Computed values

With HSE06 ΔSCF on r2SCAN+rVV10 geometries, we obtain for a C atom (bonded to 3 H and C; one of 3 alike) of intact adsorbed Y(EtCp)3 on α-cristobalite SiO2(101) with 4.9 single silanols per nm² (coverage 0.61 per nm²) (remark: its lab check passed, but had no case like this) a binding energy E_b of the carbon 1s level with respect to the vacuum level of the surface without adsorbates (calibrated to one measured line) of 289.90 eV.